Compound	Symmetry	Method	Bulk modulus [GPa]	measured
MgZn2Ga2O6	R3m	PBEsol	163	-
post-perovskite MgGeO3	-	PET-OMAD-S (machine-learned potential)	175	MgGeO3 (ilmenite, R-3): bulk modulus = 187 GPa (cubic-anvil XRD)
Y2ZnGe3	P-6m2	PBEsol	82	-
ScAlSi	I41md	SevenNet-l3i5 (machine-learned potential)	95	-
SrAu2GeS2Se2	C2	PET-OMat-S (machine-learned potential)	22	-
Hf2TaC3	P-3m1	HSE06	282	-
RuPtAl2	P4/mmm	HSE06	225	-
CaSc2O4	Fd-3m	SevenNet-l3i5+D3(BJ) (machine-learned potential)	129	-